First-principles data

r²SCAN+U predicts that triclinic sodium plutonium chloride (NaPu₂Cl₈) (P1̄) has a nearest neighbours (Pu–Cl) of 2.56 Å and a nearest neighbours (Na–Cl) of 2.67 Å.
r²SCAN+rVV10 gives La2SiTe (P4/mmm) a nearest neighbours (La–Si) of 3.17 Å and a nearest neighbours (La–Te) of 3.17 Å.
r2SCAN meta-GGA predicts that tetragonal GeLa₂Ni₄P₃ (P4mm) has a nearest neighbours (Ni–P) of 2.26 Å, a nearest neighbours (Ni–Ge) of 2.37 Å, a nearest neighbours (La–Ni) of 3.12 Å and a nearest neighbours (La–P) of 3.12 Å.
r2SCAN meta-GGA predicts that rhombohedral Sr-In-Ga compound Sr₄In₂Ga (R3̄m) has a nearest neighbours (Sr–In) of 3.43 Å and a nearest neighbours (Sr–Ga) of 3.44 Å.
r2SCAN meta-GGA predicts that hexagonal hafnium tantalum aluminum carbide (HfTa₂AlC₂) (P6₃/mmc) has a nearest neighbours (Ta–C) of 2.17 Å, a nearest neighbours (Hf–C) of 2.30 Å and a nearest neighbours (Ta–Al) of 2.85 Å.
r2SCAN meta-GGA predicts that Ca2Rh4Sn3Ge (P-4m2) has a nearest neighbours (Rh–Ge) of 2.56 Å, a nearest neighbours (Rh–Sn) of 2.56 Å and a nearest neighbours (Ca–Sn) of 3.36 Å.
r2SCAN meta-GGA gives orthorhombic Sc-Pd-Sn compound Sc₃Pd₄Sn₄ (Immm) a nearest neighbours (Pd–Sn) of 2.63 Å and a nearest neighbours (Sc–Sn) of 3.04 Å.
r2SCAN meta-GGA gives monoclinic BeCaO₆Si₂ (C2/c) a nearest neighbours (Si–O) of 1.60 Å, a nearest neighbours (Be–O) of 1.61 Å and a nearest neighbours (Ca–O) of 2.27 Å.
r²SCAN+rVV10 gives MgBe2Br6 (C2/c) a nearest neighbours (Be–Br) of 2.18 Å and a nearest neighbours (Mg–Br) of 2.51 Å.
r2SCAN meta-GGA predicts that cubic Ti-Ru-Ir compound Ti₂RuIr (Fm3̄m) has a nearest neighbours (Ti–Ir) of 2.67 Å and a nearest neighbours (Ti–Ru) of 2.67 Å.
r2SCAN meta-GGA gives tetragonal Ca-Pd-Cu-Sn compound Ca₂Pd₃CuSn₄ (P4̄m2) a nearest neighbours (Cu–Sn) of 2.62 Å, a nearest neighbours (Pd–Sn) of 2.62 Å and a nearest neighbours (Ca–Sn) of 3.43 Å.
r2SCAN meta-GGA predicts that orthorhombic La-Mn-Co compound La₂MnCo₃ (Cmcm) has a nearest neighbours (Co–Co) of 2.39 Å, a nearest neighbours (Mn–Co) of 2.57 Å and a nearest neighbours (La–Co) of 2.99 Å.
r²SCAN+rVV10 predicts that triclinic C₁₂H₁₂Cl₄N₁₀Zn (P1̄) has a nearest neighbours (N–H) of 1.03 Å, a nearest neighbours (C–H) of 1.08 Å, a nearest neighbours (N–N) of 1.31 Å, a nearest neighbours (C–N) of 1.33 Å, a nearest neighbours (H–Cl) of 2.06 Å and a nearest neighbours (Zn–Cl) of 2.23 Å.
r2SCAN meta-GGA gives NbVCr (Imma) a nearest neighbours (Cr–Cr) of 2.46 Å, a nearest neighbours (V–Cr) of 2.48 Å and a nearest neighbours (Nb–Cr) of 2.89 Å.
r2SCAN meta-GGA predicts that orthorhombic strontium aluminum germanide (Sr₂AlGe₃) (Fmmm) has a nearest neighbours (Al–Ge) of 2.45 Å and a nearest neighbours (Sr–Ge) of 3.29 Å.
r2SCAN meta-GGA predicts that rhombohedral Sc-Ni compound Sc₂Ni₁₇ (R3̄m) has a nearest neighbours (Ni–Ni) of 2.33 Å and a nearest neighbours (Sc–Ni) of 2.83 Å.